Calculated properties

Task: estimate the LDA on r2SCAN geometries result for glide on (111) with slip vector 1/2[1-10] in SiC (silicon carbide) (space group F-43m) (shuffle set, n = 2×10²⁰ cm⁻³) (remark: not checked against measurements).
Answer: γ_usf with in-plane atomic positions held fixed and relaxation along the plane normal 3837 mJ/m²